DFT results

compound & space group & case & experimental value & theory & result \\
\hline
K2Li2ZrSe4 & C2/m & - & - & r²SCAN & unit-cell parameter a 15.01 Å; lattice parameter b 4.057 Å; unit-cell edge length c 7.708 Å; ρ 3.763 g/cc; mean nearest-neighbour distance 2.696 Å; lattice parameter β (conventional cell) 110.2 deg \\
geikielite (MgTiO3) & R-3 & - & a = 5.054, c = 13.905 Å (geikielite, powder, 298 K, after cooling from 890 C, X-ray diffraction), density 3.895 g/cm³ (geikielite) & r²SCAN & unit-cell parameter a 5.054 Å; unit-cell edge length c 13.88 Å; ρ 3.900 g/cc; mean nearest-neighbour distance 1.900 Å; shortest center-to-vertex distance in the O coordination polyhedron 1.864 Å; largest O–ligand distance in the first coordination shell 2.153 Å \\
Ti$_2$RuSi$_2$ & Immm & (001)-plane biaxial strain: +0.8% & - & r²SCAN & unit-cell parameter a 3.804 Å; lattice parameter b 5.130 Å; unit-cell edge length c 7.599 Å; ρ 5.666 g/cc; mean nearest-neighbour distance 2.466 Å; shortest center-to-vertex distance in the Ru coordination polyhedron 2.361 Å \\
MgCd$_2$STe$_2$ & I-4m2 & - & - & PBEsol & unit-cell parameter a 4.431 Å; unit-cell edge length c 18.66 Å; ρ 4.863 g/cc; mean nearest-neighbour distance 2.671 Å \\
Mg$_2$Zn$_3$CdSe$_4$Te$_2$ & P1 & - & - & r²SCAN & unit-cell parameter a 7.320 Å; lattice parameter b 7.322 Å; unit-cell edge length c 7.345 Å; ρ 4.778 g/cc; mean nearest-neighbour distance 2.526 Å \\
La$_4$Sc & R-3m & under an applied pressure of 1 GPa & - & r²SCAN & unit-cell parameter a 3.617 Å; unit-cell edge length c 43.76 Å; ρ 6.034 g/cc; mean nearest-neighbour distance 3.491 Å; shortest center-to-vertex distance in the La coordination polyhedron 3.406 Å; largest La–ligand distance in the first coordination shell 3.713 Å \\
Au$_4$AgIn & C2/m & uniaxial strain ε = +0.8% along [001] & - & r²SCAN & unit-cell parameter a 5.003 Å; lattice parameter b 8.993 Å; unit-cell edge length c 5.029 Å; ρ 15.46 g/cc; mean nearest-neighbour distance 2.911 Å; shortest center-to-vertex distance in the Ag coordination polyhedron 2.913 Å \\
MgHgZnSe$_3$ & P3m1 & (11-20)-plane biaxial strain: -1% & - & HSE06 & unit-cell parameter a 4.186 Å; unit-cell edge length c 10.19 Å; ρ 5.612 g/cc; mean nearest-neighbour distance 2.526 Å; shortest center-to-vertex distance in the Se coordination polyhedron 2.452 Å; largest Se–ligand distance in the first coordination shell 2.644 Å \\
ordered Mg$_{0.5}$Zn$_{0.5}$O & R3m & under an applied pressure of 6 GPa & - & r²SCAN & unit-cell parameter a 3.188 Å; unit-cell edge length c 15.50 Å; ρ 4.444 g/cc; mean nearest-neighbour distance 1.941 Å; shortest center-to-vertex distance in the O coordination polyhedron 1.936 Å; largest O–ligand distance in the first coordination shell 1.960 Å \\
CaBiO$_3$ & R3 & - & - & r²SCAN & unit-cell parameter a 5.881 Å; unit-cell edge length c 14.83 Å; ρ 6.662 g/cc; mean nearest-neighbour distance 2.179 Å; mean Ca–neighbor distance (6 nearest neighbors) 2.372 Å \\
2H-niobium disulphide & - & uniaxial strain ε = +1% along [11-20] & unstrained NbS2 (2H, P63/mmc): a = 3.31 Å; unstrained NbS2 (hexagonal, P63/mmc): density 4.41 g/cm³ & r²SCAN+D3(BJ) & unit-cell parameter a 3.333 Å; unit-cell edge length c 11.94 Å; ρ 4.513 g/cc; mean nearest-neighbour distance 2.469 Å; shortest center-to-vertex distance in the Nb coordination polyhedron 2.469 Å; largest Nb–ligand distance in the first coordination shell 2.477 Å \\
ordered GaP$_{0.625}$Sb$_{0.375}$ & Pm & - & - & r²SCAN & unit-cell parameter a 6.614 Å; lattice parameter b 4.019 Å; unit-cell edge length c 13.95 Å; ρ 4.826 g/cc; mean nearest-neighbour distance 2.412 Å; lattice parameter β (conventional cell) 90.01 deg \\